{"compound": "RuFeCoGa", "space_group": "P4/nmm", "method": "MACE-MPA-0 (machine-learned potential)", "energy relative to the F-43m order [meV/atom]": 4.510}
{"compound": "LiMgPdSn", "space_group": "P4_222", "method": "rev-vdW-DF2", "remark": "doubtful: it includes the strain energy of another functional's geometry", "energy relative to the F-43m order [meV/atom]": 52.12}
{"compound": "ZrIrCuAl", "space_group": "P4_2/mmc", "method": "PET-OMat-S (machine-learned potential)", "energy relative to the F-43m order [meV/atom]": 93.69}
{"compound": "YScZnIn", "space_group": "P4/nmm", "method": "r²SCAN+SOC", "remark": "doubtful: it includes the strain energy of another functional's geometry", "energy relative to the F-43m order [meV/atom]": -11.15}
{"compound": "VCoGe", "space_group": "P4/nmm", "method": "LAK", "remark": "doubtful: it includes the strain energy of another functional's geometry", "energy relative to the F-43m order [meV/atom]": 387.3}
{"compound": "KBaHgSb", "space_group": "P4/nmm", "method": "LDA", "remark": "doubtful: it includes the strain energy of another functional's geometry", "energy relative to the F-43m order [meV/atom]": 25.27}
{"compound": "ZrRuCoGa", "space_group": "P4_2/mmc", "method": "r2SCAN", "remark": "doubtful: it includes the strain energy of another functional's geometry", "energy relative to the F-43m order [meV/atom]": 8.350}
{"compound": "TaCoNiGa", "space_group": "P-42m", "method": "r2SCAN", "remark": "doubtful: it includes the strain energy of another functional's geometry", "energy relative to the F-43m order [meV/atom]": -61.21}
{"compound": "TiCoNiAl", "space_group": "P4_2/mmc", "method": "EAM (force field)", "energy relative to the F-43m order [meV/atom]": -14.06}
{"compound": "TaRuCoGa", "space_group": "P4/nmm", "method": "HSE03", "remark": "doubtful: it includes the strain energy of another functional's geometry", "energy relative to the F-43m order [meV/atom]": 111.7}
{"compound": "MgLaYAl", "space_group": "P-43m", "method": "WC", "remark": "doubtful: it includes the strain energy of another functional's geometry", "energy relative to the F-43m order [meV/atom]": 16.73}
{"compound": "IrRhZnAl", "space_group": "P4_2/mmc", "method": "r2SCAN", "energy relative to the F-43m order [meV/atom]": 13.16}
{"compound": "BaSrHgGe", "space_group": "P-43m", "method": "AM05", "remark": "doubtful: it includes the strain energy of another functional's geometry", "energy relative to the F-43m order [meV/atom]": 117.3}
{"compound": "HfFeRhIn", "space_group": "P4/nmm", "method": "SOGGA", "remark": "doubtful: it includes the strain energy of another functional's geometry", "energy relative to the F-43m order [meV/atom]": -26.28}
{"compound": "HfCoPdIn", "space_group": "P4/nmm", "method": "r2SCAN", "remark": "doubtful: it includes the strain energy of another functional's geometry", "energy relative to the F-43m order [meV/atom]": -28.04}
{"compound": "calcium fluoride hydride (CaHF)", "space_group": "P4_222", "method": "WC", "remark": "doubtful: it includes the strain energy of another functional's geometry", "energy relative to the F-43m order [meV/atom]": -8.292}
{"compound": "NbCoNiAl", "space_group": "P-43m", "method": "MS-B86bl", "remark": "doubtful: it includes the strain energy of another functional's geometry", "energy relative to the F-43m order [meV/atom]": -31.79}
{"compound": "SnSiO4", "space_group": "R3m", "method": "PBEsol", "remark": "doubtful: two programs disagree under PBEsol", "energy relative to the F-43m order [meV/atom]": -21.47}
{"compound": "ScTiRu6B", "space_group": "P4/nmm", "method": "LAK", "remark": "doubtful: it includes the strain energy of another functional's geometry", "energy relative to the F-43m order [meV/atom]": -16.51}
{"compound": "CaLaAuGa", "space_group": "P4/nmm", "method": "PET-OMat-S (machine-learned potential)", "energy relative to the F-43m order [meV/atom]": 44.92}
{"compound": "ZrIrAs", "space_group": "P4_2/mmc", "method": "optB88-vdW", "remark": "doubtful: it includes the strain energy of another functional's geometry", "energy relative to the F-43m order [meV/atom]": 338.1}
{"compound": "MgZrIrCo", "space_group": "P4/nmm", "method": "MACE-MPA-0 (machine-learned potential)", "energy relative to the F-43m order [meV/atom]": 15.82}
{"compound": "AgSnBi", "space_group": "P4/nmm", "method": "HSE12+SOC", "remark": "doubtful: it includes the strain energy of another functional's geometry", "energy relative to the F-43m order [meV/atom]": 2.871}
{"compound": "HfPdAgAl", "space_group": "P-42m", "method": "PBEsol", "remark": "doubtful", "energy relative to the F-43m order [meV/atom]": 1.851}
{"compound": "TaCoSi", "space_group": "P4_2/mmc", "method": "RPA@r²SCAN", "energy relative to the F-43m order [meV/atom]": 400.1}
{"compound": "MoMnAs", "space_group": "P-43m", "method": "AM05", "remark": "doubtful: it includes the strain energy of another functional's geometry", "energy relative to the F-43m order [meV/atom]": 255.4}
{"compound": "PdAgZnAl", "space_group": "P-43m", "method": "AM05", "remark": "doubtful: it includes the strain energy of another functional's geometry", "energy relative to the F-43m order [meV/atom]": -7.534}
{"compound": "TaIrGe", "space_group": "P4/nmm", "method": "HISS", "remark": "doubtful: it includes the strain energy of another functional's geometry", "energy relative to the F-43m order [meV/atom]": 402.9}
{"compound": "LiZrNiIn", "space_group": "P-43m", "method": "HSE06", "remark": "doubtful: it includes the strain energy of another functional's geometry", "energy relative to the F-43m order [meV/atom]": 194.2}
{"compound": "NiAuCuIn", "space_group": "P4_222", "method": "optB88-vdW", "remark": "doubtful: it includes the strain energy of another functional's geometry", "energy relative to the F-43m order [meV/atom]": -2.131}
{"compound": "DyCuPb", "space_group": "P4/nmm", "method": "PET-OMat-S (machine-learned potential)", "energy relative to the F-43m order [meV/atom]": 333.8}
{"compound": "HfIrSb", "space_group": "P4/nmm", "method": "PET-OMat-S (machine-learned potential)", "energy relative to the F-43m order [meV/atom]": 255.2}